Calculated properties

We ran r²SCAN+U on AsCrO₄ in I4₁md and found that its theoretical lowest direct bandgap is 1.18 eV and its theoretical energy gap including spin-orbit interaction is 0.90 eV.
We ran DFT (PBEsol) on Ti8W2Ir in C2/m and found that its ρ_calc is 9.06 g/cm3, its formation energy ΔEcp relative to the most competing phases is 20 meV/atom and its electronic density of states at the Fermi level N(EF) is 1.31 per eV per atom.
When Pd15Sb in P4/mmm is calculated with DFT (r2SCAN), the E_form is -0.12 eV atom⁻¹.
We ran r²SCAN+rVV10 on chalcopyrite As₂BeGe and found that its DOS effective mass of electrons mde is 0.55 m_0, its hole DOS mass is 0.91 m_0, its smallest vertical gap to the next band up among states near the conduction band edge is 0.00 eV, its smallest principal value of the conduction-band effective mass tensor is 0.30 m_0, its effective electron mass mn* in the direction of largest mass is 0.60 m_0 and its splitting between the spin-up and spin-down conduction band minima is 0.00 eV.
We ran DFT (r2SCAN) on GeNi₃Ta₂ in P6₃/mmc and found that its shear modulus is 120 GPa and its E is 306 GPa.
We ran DFT (PBEsol) on Ti3AlB4 in P-6m2 and found that its E_form is -0.94 eV atom⁻¹.
When Mg4Ti5NbO16 in P1 is calculated with r²SCANh, the theoretical VBM–CBM gap is 1.17 eV.
We ran DFT (r2SCAN) on a La₂MgPd₂(100) slab in P4/mbm and found that its surface formation energy is 0.96 J/m^2.
When a Mg₂Ni₉Pr(101̄1) slab in R3̄m is calculated with DFT (r2SCAN), the electron work function is 3.30 eV.
When Ir₃Rh₇ in C2/m is calculated with DFT (r2SCAN), the ρ_calc is 15.55 g/cm3, the formation energy ΔEcp relative to the most competing phases is 9 meV/atom, the E_coh is 5.96 eV atom⁻¹ and the electronic density of states at the Fermi level N(EF) is 1.13 per eV per atom.
We ran hybrid DFT (HSE06) on GaMn₄O₂₄Sb₄Sr₇ in P1 and found that its mean atomic volume is 12.7 A^3/atom.
We ran DFT (r2SCAN) on Co₂Fe₂Ga in R3̄m and found that its E_form is -0.18 eV atom⁻¹.
When an O₈Ta₂Zn₃(110) slab in C2/c is calculated with the study of adsorption in HSE06+D4 (starting from r²SCAN's structures), the E_ads of OH (HSE06+D4) is 2.17 eV.
When a neutral Te vacancy in CuMgInTe3 in I-42d (Te-rich) is calculated with hybrid DFT (HSE06), the formation enthalpy is 2.12 eV.
When BaBrCl in P4/nmm is calculated with hybrid DFT (HSE06), the theoretical VBM–CBM gap is 5.41 eV.
We ran r²SCANh on HfO₄V in P2/c and found that its mean atomic volume is 10.2 A^3/atom.
We ran r²SCAN+U on FeMn₂O₆Ta in R3 and found that its E_form is -2.39 eV atom⁻¹.
We ran r²SCAN+rVV10 on an ISZr(001) slab in Pmmn and found that its surface formation energy is 0.14 J/m^2.
When In₂Nb₅ in C2/m is calculated with DFT (r2SCAN), the magnetization M is 0.00 Bohr magnetons per atom.
When the (201) surface of YPd4Si2 in P42/mnm is calculated with DFT (r2SCAN), the surface formation energy is 1.52 J/m^2.
When a GaIrLa₂(010) slab in Amm2 is calculated with DFT (r2SCAN), the electron work function is 2.93 eV.
We ran DFT (r2SCAN) on a neutral O vacancy in Sr8Rh3RuO16 in I-4 and found that its net magnetic moment of the vacancy supercell relative to the pristine supercell is 0.10 μ_B.
When kesterite-type Cu₂GeS₄Zn is calculated with r²SCAN+rVV10, the E_form is -0.57 eV atom⁻¹.
When Ge₃SeTh₄ in I4/mmm is calculated with r²SCAN+rVV10 (remark: 93% if the elements aren't told apart), the fractional area of the dominant set of symmetry-equivalent faces on the Wulff polyhedron is 63 %.
When GeKLaSe₄ in P2₁ is calculated with r²SCAN+rVV10, the ρ_calc is 4.57 g/cm3, the formation energy ΔEcp relative to the most competing phases is -25 meV/atom and the E_coh is 4.24 eV atom⁻¹.
We ran DFT (r2SCAN) on T2-MgAl2C2 in P-3m1 and found that its E_form is -0.20 eV atom⁻¹.
We ran G0W0@r²SCAN (with r²SCAN's spin-orbit coupling added) on AgAlCdTe₃ in Cm and found that its theoretical min. direct gap (G0W0, incl. SOC) is 1.46 eV and its lowest direct bandgap relative to the fundamental bandgap (one-shot GW with spin-orbit interaction) is 0.00 eV.
We ran DFT (r2SCAN) on In₅Na₆Sb₆Sn in P31m and found that its compression modulus is 29 GPa.
We ran DFT (r2SCAN) on an OZr₂(120) slab in Pbcn and found that its electron work function is 3.33 eV.
When BaPtSn in Pnma is calculated with DFT (r2SCAN), the ρ_calc is 9.46 g/cm3, the formation energy ΔEcp relative to the most competing phases is 101 meV/atom, the E_coh is 4.52 eV atom⁻¹ and the electronic density of states at the Fermi level N(EF) is 0.31 per eV per atom.
When N at an interstitial site (Nᵢ) in AuGe₂Sr₂ in C2/m is calculated with DFT (LDA), the binding energy (BE) of one additional N atom is 0.34 eV, the V(host + one N atom) − V(host) is 7.6 Å3 and the change in total magnetic moment of the cell on adding one N atom is 0.00 μ_B.
When As2O3 (phase not stated) is measured, the band gap is 4.0 eV. We ran hybrid DFT (HSE06) on As₂O₃ in P2₁ and found that its theoretical VBM–CBM gap is 4.62 eV.